## TiCoAl2 (P4/mmm)
PBEsol results
B0: 146 GPa

## ScCsO2 (P63/mmc)
HSE06 results
B0: 101 GPa

## Ga4InAs4Sb (Cm)
PET-OMAD-S (machine-learned potential) results
B0: 57 GPa

## Pt3Pd6Tl2Cd (C2/m)
MACE-MPA-0 (machine-learned potential) results
B0: 134 GPa